Calculated properties

| Formula | Symmetry | System | Method | Remark | Result |
|---|---|---|---|---|---|
| Bi2 Pd9 Zn1 | P4/mmm, No. 123 | - | HSE12 | - | density of states within about 0.4 eV of the Fermi level 0.249 states/eV per atom |
| Pb1 Pd9 Sn2 | P-3m1, No. 164 | - | DFT (PBEsol) | - | density of states within about 0.4 eV of the Fermi level 0.459 states/eV per atom; energy of mixing from Pd3Sn and Pd3Pb in the Pm-3m structure 1.893 meV/atom |
| Al10 Mn3 | P6<sub>3</sub>/mmc, No. 194 | - | r²SCAN+rVV10 | - | density of states within about 0.4 eV of the Fermi level 0.386 states/eV per atom; spin polarisation near the Fermi level -13.82 %; largest spin moment on one atom 2.075 μB |
| Ni2CuAl3 | P21/m | neutral Cu-on-Ni antisite (site 1 of 2), 24-atom cell | DFT-LDA | - | density of states within about 0.4 eV of the Fermi level 0.274 states/eV per atom |
| omega-phase titanium | - | substitutional Pt (PtTi) (14-fold site), 1 of 36 replaced | SG4 | - | density of states within about 0.4 eV of the Fermi level 1.200 states/eV per atom |
| I1 Mo2 S1 Se6 Ta2 | Pm, No. 6 | dopants close together | rVV10 | doubtful: the average over energy may be far from the value at the Fermi level itself, and can even change the other way | density of states within about 0.4 eV of the Fermi level 0.401 states/eV per atom |
| cubic BaFeO3 | Pm-3m | Se substituting for O, 16.7% Se | BEEF-vdW | - | density of states within about 0.4 eV of the Fermi level 0.276 states/eV per atom; spin polarisation near the Fermi level -6.60 %; net spin moment of the cell 7.989 μB; largest spin moment on one atom 3.109 μB |
| Co1 O3 Pd1 | R-3, No. 148 | - | DFT-LDA | - | density of states within about 0.4 eV of the Fermi level 0.660 states/eV per atom |